DFT results

N1 O3 Zr8 [No. 12], neutral O interstitial, 36-atom cell by r2SCAN-L => DOS within ~0.4 eV of EF 0.433 states/eV per atom
Hf2 Te3 [No. 148], P-for-Te substitution, 1 in 18 by HSEsol => DOS within ~0.4 eV of EF 0.354 states/eV per atom